Calculated properties

compound, symmetry, case, functional, result
n = 2 Ruddlesden–Popper Sr3Ti2O7, -, vanadium-for-Ti substitution, "the study of a defect (r²SCAN, against HSE06's band edges)", ΔHf of the defect at EF = E_VBM + Eg/2 in its most favorable growth limit -0.55 eV
Na3LiHf2S6, C2/m, Bi on Hf's site, "the study of a defect (r²SCAN, against HSE06's band edges)", ΔHf of the defect at EF = E_VBM + Eg/2 in its most favorable growth limit 0.12 eV
TiSi2O6, C2/c, Mn-for-Si substitution (MnSi), "the study of a defect (r²SCAN, against HSE06's band edges)", "ΔHf of the defect at EF = E_VBM + Eg/2 in its most favorable growth limit 1.88 eV; ΔHf of the defect at EF = E_VBM + Eg/2 on its energetically preferred site, in its most favorable growth limit 1.88 eV"
MgAs2, I4122, Ti on As's site, "the study of a defect (r²SCAN, against HSE06's band edges)", ΔHf of the defect at EF = E_VBM + Eg/2 in its most favorable growth limit 3.42 eV
GaNb3O9, Pmc21, interstitial Co, "the study of a defect (r²SCAN, against HSE06's band edges)", "ΔHf of the defect at EF = E_VBM + Eg/2 in its most favorable growth limit -2.02 eV; formation energy of the interstitial with the Fermi level at midgap, referenced to the pure element -2.02 eV"
weberite-type La3TaO7, Cmcm, F interstitial defect (F_i), "the study of a defect (r²SCAN, against HSE06's band edges)", "ΔHf of the defect at EF = E_VBM + Eg/2 in its most favorable growth limit 0.53 eV; F_i formation energy (EF at midgap, elemental F reference) -3.01 eV"
Ag2Ga2Te3S, C2, As-for-Te substitution (AsTe), "the study of a defect (r²SCAN+rVV10, against HSE06's band edges)", "ΔHf of the defect at EF = E_VBM + Eg/2 in its most favorable growth limit 0.62 eV; ΔHf of the defect at EF = E_VBM + Eg/2 on its energetically preferred site, in its most favorable growth limit 0.53 eV"
BaSn2S3, P21/m, interstitial Co, "the study of a defect (r²SCAN+rVV10, against HSE06's band edges)", "ΔHf of the defect at EF = E_VBM + Eg/2 in its most favorable growth limit 1.43 eV; formation energy of the interstitial with the Fermi level at midgap, referenced to the pure element 1.34 eV"
Ag2In2Se3S, C2, As-for-Se substitution (AsSe), "the study of a defect (r²SCAN+rVV10, against HSE06's band edges)", ΔHf of the defect at EF = E_VBM + Eg/2 in its most favorable growth limit 1.17 eV
orthorhombic Y2W3O12, -, F interstitial defect (F_i), "the study of a defect (r²SCAN, against HSE06's band edges)", "ΔHf of the defect at EF = E_VBM + Eg/2 in its most favorable growth limit 1.04 eV; formation energy of the interstitial with the Fermi level at midgap, referenced to the pure element -2.05 eV"
Al2AsP, P-4m2, Ne interstitial defect (Ne_i), "the study of a defect (r²SCAN, against HSE06's band edges)", "ΔHf of the defect at EF = E_VBM + Eg/2 in its most favorable growth limit 1.88 eV; formation energy of the interstitial with the Fermi level at midgap, referenced to the pure element 1.88 eV"
CdBe4Te5, I-4m2, As-for-Te substitution (AsTe), "the study of a defect (r²SCAN+rVV10, against HSE06's band edges)", "ΔHf of the defect at EF = E_VBM + Eg/2 in its most favorable growth limit -0.24 eV; ΔHf of the defect at EF = E_VBM + Eg/2 on its energetically preferred site, in its most favorable growth limit -0.24 eV"
Bi14Mo5O36, C2, Mg interstitial defect (Mg_i), "the study of a defect (r²SCAN, against HSE06's band edges, with one trapped carrier's self-interaction removed)", "ΔHf of the defect at EF = E_VBM + Eg/2 in its most favorable growth limit 0.78 eV; formation energy of the interstitial with the Fermi level at midgap, referenced to the pure element -2.98 eV"
matlockite-type SrClF, -, H interstitial defect (H_i), "the study of a defect (r²SCAN+rVV10, against HSE06's band edges)", ΔHf of the defect at EF = E_VBM + Eg/2 in its most favorable growth limit 2.53 eV
HgCd2Te3, Cc, Zn interstitial defect (Zn_i), "the study of a defect (r²SCAN+rVV10, against HSE06's band edges)", "ΔHf of the defect at EF = E_VBM + Eg/2 in its most favorable growth limit 1.33 eV; formation energy of the interstitial with the Fermi level at midgap, referenced to the pure element 0.58 eV"
BaAs2, Pc, H interstitial defect (H_i), "the study of a defect (r²SCAN, against HSE06's band edges)", ΔHf of the defect at EF = E_VBM + Eg/2 in its most favorable growth limit 1.18 eV